Compound, Case, Theory, Result
antipolar orthorhombic (Pbca) Hf0.5Zr0.5O2 with Al on 6.25% of the cation sites and W on 3.12% of the cation sites, "stress-free, one quasi-random Zr15Hf14Al2WO64 cell", r2SCAN+rVV10, effective CN of Al 5.5; average bond length of Al 1.968 angstrom; effective CN of Hf 6.8; average bond length of Hf 2.132 angstrom; effective CN of Zr 6.8; average bond length of Zr 2.144 angstrom
antipolar orthorhombic (Pbca) HfO2 with Al on 9.38% of the cation sites and V on 9.38% of the cation sites, "stress-free, one quasi-random Hf26Al3V3O64 cell", r2SCAN+rVV10, effective CN of Al 5.0; average bond length of Al 1.920 angstrom; effective CN of Hf 6.7; average bond length of Hf 2.124 angstrom; effective CN of V 4.3; average bond length of V 1.820 angstrom